Computed values

Q: What does SevenNet-l3i5 (machine-learned potential) give for the Cu₃Zr(0001) surface in P6₃/mmc, no. 194 (8.4 Å thick)?
A: The E_surf is 1.43 J/m^2.

Task: estimate the r2SCAN result for the (110) surface of Sc5AuAl4 in P4/mmm (4.8 Å film).
Answer: E_surf 1.32 J/m^2

Q: What does WC give for the AgSr₈(001) surface in I4/mmm, no. 139 (4.4 Å thick) (remark: doubtful: it includes the strain energy of another functional's geometry)?
A: The E_surf is 0.62 J/m^2.

Task: estimate the r2SCAN result for the (010) surface of MnVSb2O8 in Cmmm (9.8 Å film).
Answer: E_surf 0.70 J/m^2

Q: What does r²SCAN+SOC give for the MoWNb(001) surface in C2/m, no. 12 (9.0 Å thick) (remark: doubtful: it includes the strain energy of another functional's geometry)?
A: The E_surf is 3.22 J/m^2.

Task: estimate the optB88-vdW result for the Sr₂As(100) surface in I4/mmm, no. 139 (4.8 Å thick) (remark: doubtful: it includes the strain energy of another functional's geometry).
Answer: E_surf 0.42 J/m^2

Task: estimate the mBEEF result for the Al₆PtLa₂Si₄(10-11) surface in R-3m, no. 166 (10.8 Å thick) (remark: doubtful: it includes the strain energy of another functional's geometry).
Answer: E_surf 1.16 J/m^2

Task: estimate the PET-OMat-S (machine-learned potential) result for the CoZrHfSi₂(100) surface in I-4m2, no. 119 (3.8 Å thick).
Answer: E_surf 1.54 J/m^2

Task: estimate the r²SCAN+D3(BJ) result for the (110) surface of PdAgZn2 in Fm-3m (4.3 Å film).
Answer: E_surf 1.39 J/m^2

Task: estimate the LDA result for the In₃NiPt₂La₃(10-10) surface in P-62m, no. 189 (13.1 Å thick) (remark: doubtful: it includes the strain energy of another functional's geometry).
Answer: E_surf 1.31 J/m^2

Q: What does MACE-MPA-0 (machine-learned potential) give for the (010) surface of TiW2NbO8 in Imm2 (10.3 Å film)?
A: The E_surf is 0.74 J/m^2.

Task: estimate the MACE-MPA-0 (machine-learned potential) result for the Co₄HfGe₆(001) surface in I-42m, no. 121 (8.5 Å thick).
Answer: E_surf 1.30 J/m^2

Task: estimate the r²SCAN+SOC result for the Al₂IrSc(001) surface in Cmcm, no. 63 (14.0 Å thick).
Answer: E_surf 1.71 J/m^2

Task: estimate the PBEsol result for the (010) surface of FeSeS in P21/c (11.0 Å film).
Answer: E_surf 1.35 J/m^2

Task: estimate the HSE06 result for the ZnMg₂Ba₃(101) surface in P4/mmm, no. 123 (11.7 Å thick) (remark: doubtful: it includes the strain energy of another functional's geometry).
Answer: E_surf 0.49 J/m^2

Q: What does HSE06 give for the ZnRh₃W₂(110) surface in P4/mmm, no. 123 (3.9 Å thick) (remark: doubtful: it includes the strain energy of another functional's geometry)?
A: The E_surf is 2.79 J/m^2.